First-principles data

r²SCAN gives Hf2Ni5N [Cmcm] a D_calc of 11.04 g/cm^3, an energy above the lowest-energy combination of other phases of 289 meV/atom, an energy of cohesion of 5.55 eV per atom and a density of states at the Fermi energy of 0.74 per eV per atom.
HSE06+D3 gives CuPSn [R3m] a D_calc of 6.59 g/cm^3.
r²SCAN predicts that Ga2NbO5 [P-1] has a D_calc of 5.70 g/cm^3, an energy above the lowest-energy combination of other phases of 113 meV/atom and an energy of cohesion of 5.54 eV per atom.
r²SCAN gives Ru3Tc [Pmm2] a D_calc of 12.20 g/cm^3, an energy above the lowest-energy combination of other phases of 13 meV/atom, an energy of cohesion of 6.34 eV per atom and a density of states at the Fermi energy of 0.71 per eV per atom.
r²SCAN predicts that Cs2H6KMn [I4/mmm] has a D_calc of 3.32 g/cm^3, an energy above the lowest-energy combination of other phases of 22 meV/atom, an energy of cohesion of 2.17 eV per atom and a density of states at the Fermi energy of 0.02 per eV per atom.
r2SCAN+U predicts that CsCeMnCl7 [P42/mmc] has a D_calc of 3.25 g/cm^3 and an energy above the lowest-energy combination of other phases of 64 meV/atom.
r²SCAN predicts that FeIrSiTi [F-43m] has a D_calc of 10.38 g/cm^3, an energy above the lowest-energy combination of other phases of 99 meV/atom, an energy of cohesion of 5.99 eV per atom and a density of states at the Fermi energy of 0.28 per eV per atom.
r²SCAN predicts that N4Pa3 [I-43d] has a D_calc of 12.95 g/cm^3, an energy of cohesion of 7.07 eV per atom and a density of states at the Fermi energy of 0.946 per eV per atom.
r²SCAN predicts that Li2ZnS2 [P-4m2] (no spin) has a D_calc of 2.81 g/cm^3 and an energy of cohesion of 3.30 eV per atom.
r²SCAN gives S4Sc3 [C2/m] a D_calc of 3.10 g/cm^3, an energy above the lowest-energy combination of other phases of -12 meV/atom, an energy of cohesion of 5.63 eV per atom and a density of states at the Fermi energy of 0.30 per eV per atom.
r²SCAN predicts that SrCu3 [R-3m] has a D_calc of 5.85 g/cm^3, an energy of cohesion of 3.43 eV per atom and a density of states at the Fermi energy of 0.348 per eV per atom.
r2SCAN+U gives Mn2O5Y2 [Pbam] a D_calc of 5.39 g/cm^3 and an energy above the lowest-energy combination of other phases of 95 meV/atom.